DFT results

Crystal & Space group & Functional & Remark & Result \\
\hline
Hf5Al3 & P63/mcm & r²SCAN+rVV10//rev-vdW-DF2 & not checked against measurements; has imaginary modes & harmonic free energy of formation at 200 °C -0.334 eV/atom; harmonic free energy of formation at 300 °C -0.333 eV/atom; harmonic free energy of formation at 400 °C -0.332 eV/atom \\
L12 trinickel aluminide & - & rev-vdW-DF2 & not checked against measurements & harmonic free energy of formation at 200 °C -0.431 eV/atom; harmonic free energy of formation at 300 °C -0.430 eV/atom; harmonic free energy of formation at 400 °C -0.428 eV/atom \\
TaI$_5$ (tantalum pentaiodide) & #62 & RPBE//rev-vdW-DF2 & not checked against measurements & harmonic free energy of formation at 200 °C (from solid Ta and I2 gas at 1 bar) -0.120 eV/atom; harmonic free energy of formation at 300 °C (from solid Ta and I2 gas at 1 bar) -0.057 eV/atom; harmonic free energy of formation at 400 °C (from solid Ta and I2 gas at 1 bar) 0.005 eV/atom \\
Ta$_3$P & #133 & optB88-vdW//rev-vdW-DF2 & not checked against measurements & harmonic free energy of formation at 200 °C (from solid Ta and black phosphorus) -0.536 eV/atom; harmonic free energy of formation at 300 °C (from solid Ta and black phosphorus) -0.531 eV/atom; harmonic free energy of formation at 400 °C (from solid Ta and black phosphorus) -0.526 eV/atom \\
V4O7 & P-1 & r²SCAN+rVV10//rev-vdW-DF2 & not checked against measurements; open d shells are described poorly without a U & harmonic free energy of formation at 200 °C (from solid V and O2 gas at 1 bar) -2.433 eV/atom; harmonic free energy of formation at 300 °C (from solid V and O2 gas at 1 bar) -2.373 eV/atom; harmonic free energy of formation at 400 °C (from solid V and O2 gas at 1 bar) -2.313 eV/atom \\
Hf2Zn & I4/mmm & optB88-vdW//rev-vdW-DF2 & not checked against measurements & harmonic free energy of formation at 200 °C -0.166 eV/atom; harmonic free energy of formation at 300 °C -0.164 eV/atom; harmonic free energy of formation at 400 °C -0.162 eV/atom \\
PdF$_2$ (palladium(II) fluoride) & #61 & RPBE//rev-vdW-DF2 & not checked against measurements; counts from a falsely ferromagnetic state of an element; open d shells are described poorly without a U & harmonic free energy of formation at 200 °C (from solid Pd and F2 gas at 1 bar) -0.745 eV/atom; harmonic free energy of formation at 300 °C (from solid Pd and F2 gas at 1 bar) -0.693 eV/atom; harmonic free energy of formation at 400 °C (from solid Pd and F2 gas at 1 bar) -0.642 eV/atom \\
Mo$_4$P$_3$ & #62 & rev-vdW-DF2 & not checked against measurements & harmonic free energy of formation at 200 °C (from solid Mo and black phosphorus) -0.556 eV/atom; harmonic free energy of formation at 300 °C (from solid Mo and black phosphorus) -0.554 eV/atom; harmonic free energy of formation at 400 °C (from solid Mo and black phosphorus) -0.551 eV/atom \\
C36 NbZn$_2$ & #194 & r²SCAN+rVV10//rev-vdW-DF2 & not checked against measurements & harmonic free energy of formation at 200 °C -0.201 eV/atom; harmonic free energy of formation at 300 °C -0.192 eV/atom; harmonic free energy of formation at 400 °C -0.183 eV/atom \\
α-titanium tribromide & - & optB88-vdW//rev-vdW-DF2 & not checked against measurements; has imaginary modes; open d shells are described poorly without a U & harmonic free energy of formation at 200 °C (from solid Ti and Br2 gas at 1 bar) -1.261 eV/atom; harmonic free energy of formation at 300 °C (from solid Ti and Br2 gas at 1 bar) -1.204 eV/atom; harmonic free energy of formation at 400 °C (from solid Ti and Br2 gas at 1 bar) -1.148 eV/atom \\
gamma-Nb4N3 & I4/mmm & r²SCAN+rVV10//rev-vdW-DF2 & not checked against measurements & harmonic free energy of formation at 200 °C (from solid Nb and N2 gas at 1 bar) -1.003 eV/atom; harmonic free energy of formation at 300 °C (from solid Nb and N2 gas at 1 bar) -0.961 eV/atom; harmonic free energy of formation at 400 °C (from solid Nb and N2 gas at 1 bar) -0.921 eV/atom \\
Ta$_3$B$_2$ & #127 & RPBE//rev-vdW-DF2 & not checked against measurements & harmonic free energy of formation at 200 °C -0.659 eV/atom; harmonic free energy of formation at 300 °C -0.655 eV/atom; harmonic free energy of formation at 400 °C -0.650 eV/atom \\
Cu$_4$O$_3$ & #70 & r²SCAN+rVV10//rev-vdW-DF2 & not checked against measurements; open d shells are described poorly without a U & harmonic free energy of formation at 200 °C (from solid Cu and O2 gas at 1 bar) -0.484 eV/atom; harmonic free energy of formation at 300 °C (from solid Cu and O2 gas at 1 bar) -0.448 eV/atom; harmonic free energy of formation at 400 °C (from solid Cu and O2 gas at 1 bar) -0.411 eV/atom \\
α-aluminum hydride & - & optB88-vdW//rev-vdW-DF2 & not checked against measurements & harmonic free energy of formation at 200 °C (from solid Al and H2 gas at 1 bar) 0.147 eV/atom; harmonic free energy of formation at 300 °C (from solid Al and H2 gas at 1 bar) 0.200 eV/atom; harmonic free energy of formation at 400 °C (from solid Al and H2 gas at 1 bar) 0.253 eV/atom \\
Ti$_3$B$_4$ & #71 & optB88-vdW//rev-vdW-DF2 & not checked against measurements & harmonic free energy of formation at 200 °C -0.915 eV/atom; harmonic free energy of formation at 300 °C -0.911 eV/atom; harmonic free energy of formation at 400 °C -0.906 eV/atom \\
ZrBr & R-3m & optB88-vdW//rev-vdW-DF2 & not checked against measurements; its phonons are doubtful & harmonic free energy of formation at 200 °C (from solid Zr and Br2 gas at 1 bar) -1.010 eV/atom; harmonic free energy of formation at 300 °C (from solid Zr and Br2 gas at 1 bar) -0.965 eV/atom; harmonic free energy of formation at 400 °C (from solid Zr and Br2 gas at 1 bar) -0.921 eV/atom \\
beta-palladium(II) chloride & - & r²SCAN+rVV10//rev-vdW-DF2 & not checked against measurements; counts from a falsely ferromagnetic state of an element; has imaginary modes & harmonic free energy of formation at 200 °C (from solid Pd and Cl2 gas at 1 bar) -0.429 eV/atom; harmonic free energy of formation at 300 °C (from solid Pd and Cl2 gas at 1 bar) -0.375 eV/atom; harmonic free energy of formation at 400 °C (from solid Pd and Cl2 gas at 1 bar) -0.321 eV/atom \\
skutterudite iridium triphosphide & - & optB88-vdW//rev-vdW-DF2 & not checked against measurements & harmonic free energy of formation at 200 °C (from solid Ir and black phosphorus) -0.599 eV/atom; harmonic free energy of formation at 300 °C (from solid Ir and black phosphorus) -0.592 eV/atom; harmonic free energy of formation at 400 °C (from solid Ir and black phosphorus) -0.584 eV/atom \\
WAl$_{12}$ & #204 & r²SCAN+rVV10//rev-vdW-DF2 & not checked against measurements & harmonic free energy of formation at 200 °C -0.053 eV/atom; harmonic free energy of formation at 300 °C -0.051 eV/atom; harmonic free energy of formation at 400 °C -0.048 eV/atom \\
L12 Pt3Zn & Pm-3m & optB88-vdW//rev-vdW-DF2 & not checked against measurements & harmonic free energy of formation at 200 °C -0.314 eV/atom; harmonic free energy of formation at 300 °C -0.313 eV/atom; harmonic free energy of formation at 400 °C -0.312 eV/atom \\
Ni4N & Pm-3m & rev-vdW-DF2 & not checked against measurements & harmonic free energy of formation at 200 °C (from solid Ni and N2 gas at 1 bar) 0.103 eV/atom; harmonic free energy of formation at 300 °C (from solid Ni and N2 gas at 1 bar) 0.113 eV/atom; harmonic free energy of formation at 400 °C (from solid Ni and N2 gas at 1 bar) 0.122 eV/atom \\
Nb$_6$Zn$_7$ & #166 & rev-vdW-DF2 & not checked against measurements & harmonic free energy of formation at 200 °C -0.102 eV/atom; harmonic free energy of formation at 300 °C -0.094 eV/atom; harmonic free energy of formation at 400 °C -0.086 eV/atom \\
B-niobium pentoxide & - & rev-vdW-DF2 & not checked against measurements; has imaginary modes & harmonic free energy of formation at 200 °C (from solid Nb and O2 gas at 1 bar) -2.468 eV/atom; harmonic free energy of formation at 300 °C (from solid Nb and O2 gas at 1 bar) -2.403 eV/atom; harmonic free energy of formation at 400 °C (from solid Nb and O2 gas at 1 bar) -2.338 eV/atom \\
δ′-niobium nitride & #194 & optB88-vdW//rev-vdW-DF2 & not checked against measurements & harmonic free energy of formation at 200 °C (from solid Nb and N2 gas at 1 bar) -1.047 eV/atom; harmonic free energy of formation at 300 °C (from solid Nb and N2 gas at 1 bar) -0.996 eV/atom; harmonic free energy of formation at 400 °C (from solid Nb and N2 gas at 1 bar) -0.945 eV/atom \\
Pd$_{15}$P$_2$ & #148 & r²SCAN+rVV10//rev-vdW-DF2 & not checked against measurements; counts from a falsely ferromagnetic state of an element & harmonic free energy of formation at 200 °C (from solid Pd and black phosphorus) -0.277 eV/atom; harmonic free energy of formation at 300 °C (from solid Pd and black phosphorus) -0.279 eV/atom; harmonic free energy of formation at 400 °C (from solid Pd and black phosphorus) -0.281 eV/atom \\
MoOF$_4$ (molybdenum oxytetrafluoride) & #14 & optB88-vdW//rev-vdW-DF2 & not checked against measurements; has imaginary modes & harmonic free energy of formation at 200 °C (from solid Mo and O2 gas at 1 bar and F2 gas at 1 bar) -2.268 eV/atom; harmonic free energy of formation at 300 °C (from solid Mo and O2 gas at 1 bar and F2 gas at 1 bar) -2.205 eV/atom; harmonic free energy of formation at 400 °C (from solid Mo and O2 gas at 1 bar and F2 gas at 1 bar) -2.143 eV/atom \\
RuP & Pnma & optB88-vdW//rev-vdW-DF2 & not checked against measurements; has imaginary modes & harmonic free energy of formation at 200 °C (from solid Ru and black phosphorus) -0.511 eV/atom; harmonic free energy of formation at 300 °C (from solid Ru and black phosphorus) -0.513 eV/atom; harmonic free energy of formation at 400 °C (from solid Ru and black phosphorus) -0.515 eV/atom \\
CsCl-type ZrZn & - & r²SCAN+rVV10//rev-vdW-DF2 & not checked against measurements & harmonic free energy of formation at 200 °C -0.313 eV/atom; harmonic free energy of formation at 300 °C -0.308 eV/atom; harmonic free energy of formation at 400 °C -0.303 eV/atom \\
MoAl$_4$ & #8 & optB88-vdW//rev-vdW-DF2 & not checked against measurements & harmonic free energy of formation at 200 °C -0.243 eV/atom; harmonic free energy of formation at 300 °C -0.239 eV/atom; harmonic free energy of formation at 400 °C -0.235 eV/atom \\
Zr$_4$Al$_3$ & #191 & rev-vdW-DF2 & not checked against measurements & harmonic free energy of formation at 200 °C -0.440 eV/atom; harmonic free energy of formation at 300 °C -0.434 eV/atom; harmonic free energy of formation at 400 °C -0.428 eV/atom \\
RuI$_3$ (ruthenium(III) iodide) & #59 & optB88-vdW//rev-vdW-DF2 & not checked against measurements & harmonic free energy of formation at 200 °C (from solid Ru and I2 gas at 1 bar) -0.118 eV/atom; harmonic free energy of formation at 300 °C (from solid Ru and I2 gas at 1 bar) -0.058 eV/atom; harmonic free energy of formation at 400 °C (from solid Ru and I2 gas at 1 bar) 0.000 eV/atom \\
Ni$_5$P$_2$ & #185 & optB88-vdW//rev-vdW-DF2 & not checked against measurements; has imaginary modes & harmonic free energy of formation at 200 °C (from solid Ni and black phosphorus) -0.414 eV/atom; harmonic free energy of formation at 300 °C (from solid Ni and black phosphorus) -0.416 eV/atom; harmonic free energy of formation at 400 °C (from solid Ni and black phosphorus) -0.419 eV/atom \\